Calculated properties

Ti2HfN2 [Immm] | PET-OMAD-S (machine-learned potential) | bulk modulus B 192 GPa
TiCr4Mo2 [R-3m] | MACE-MPA-0 (machine-learned potential) | bulk modulus B 234 GPa
ZnCdPb2O2S2 [P3m1] | rVV10 | bulk modulus B 64 GPa
Pd9InSn2 [P4/mmm] | SevenNet-0 (machine-learned potential) | bulk modulus B 146 GPa
InRh2Fe [P4/mmm] | DFT-PBEsol | bulk modulus B 196 GPa
SnGaZnSb3 [Imm2] | DFT (r2SCAN) | bulk modulus B 49 GPa
Ni5HfSc4 [P4/mmm] | MACE-MPA-0 (machine-learned potential) | bulk modulus B 109 GPa
Ni4Pt2FeMn [Pmm2] | PET-OMat-S (machine-learned potential) | bulk modulus B 92 GPa